r2SCAN+rVV10 on rescaled PBEsol geometries gives decohesion at a (110) layer of interstitial hydrogen atoms in cubic Fe (space group Im-3m) (4.55 H per nm² or 1 per 4 primitive cells of the plane, neutral cell, cut between atomic planes 1.97 Å apart) a change in the relaxed work of separation per H atom (its segregation energy from the crystal to the new surface, negative if it embrittles) of -0.90 eV and a relative change in the relaxed work of separation (from the pure crystal's) of -10.9 %.